Simulation summary

| Compound | Space group | System | Theory | Average volume per atom [Å³/atom] |
|---|---|---|---|---|
| O1-NiO2 | P-3m1 | under biaxial strain of -1% in the (0001) plane | PET-MAD-S 1.6+D3(BJ) (machine-learned potential) | 9.8 |
| Sr2IrNiO6 (strontium iridium nickel oxide) | I4/m | - | PET-OMat-S (machine-learned potential) | 12.6 |